Calculated properties

Q: What does r²SCAN+rVV10 with HSE06 band edges give for vanadium at the molybdenum position in 2H-molybdenum(IV) telluride (dopant-favourable growth limit, (Δμ_V, Δμ_Mo) = (-0.95, -0.2) eV with respect to the elements) (remark: the defect may not keep this charge in a larger cell; not checked against measurements)?
A: The defect formation energy of the +1 charge state for E_F at the valence band edge is 1.17 eV.

Task: estimate the ωB97M-V//r²SCAN+rVV10 result for the etch step *Ti + *OH + HCl(g) → *Ti-Cl + H2O(g) (HCl turning OH into H2O) on hydroxylated TiO2(001) (anatase), 4.7 terminal OH nm⁻² (cell area 1.28 nm²) (remark: not checked against measurements).
Answer: pre-reaction adsorption energy, negative for a bound state -0.38 eV, reaction energy at infinite separation of both reactants and products 1.16 eV and final-state energy before desorption, relative to the separated reactants -0.47 eV

Task: estimate the LAK on r²SCAN geometries result for an O atom (bonded to 2 In and 1 Ga; 3.24 Å from the defect) at an O vacancy with one H 2.9 Å away (charge -1; as H on metal; the missing O was bonded to 2 In, 1 Ga and 1 Zn; the metals nearest to the vacant site are In at 1.4 Å, Ga at 1.7 Å, In at 2.5 Å, Zn at 2.5 Å and In at 3.6 Å) in amorphous In-Ga-Zn oxide (In:Ga:Zn = 3:1:1) (remark: such values missed their lab check; a learned potential made the glass; metals trap two of the electrons, and in HSE06 such forms are almost never as stable as charge +1).
Answer: ¹⁷O NMR quadrupolar coupling parameter C_Q 4.39 MHz

Task: estimate the r2SCAN result for Ru (ruthenium metal) in No. 194 (pure shear stress on the (0001) plane in the [2-1-10] direction) (remark: past the first instability in r2SCAN).
Answer: d_min(Ru–Ru) at peak stress (neighbor pairs of the unstrained lattice) 2.55 Å and largest separation of initially neighboring ruthenium atoms at the highest stress reached 2.88 Å